Computed values

LAK on r²SCAN geometries run on a-InGaZnO4, Zn atom (bonded to 4 O; 2.55 Å from the defect) at an O vacancy (charge +2; the missing O was bonded to 2 In and 2 Zn; nearest metals Zn at 2.2 Å, In at 2.3 Å, In at 2.4 Å, Zn at 2.5 Å and Zn at 3.4 Å) (remark: such values missed their lab check; a learned potential made the glass) finished: quadrupole coupling C_Q of ⁶⁷Zn = 28.4 MHz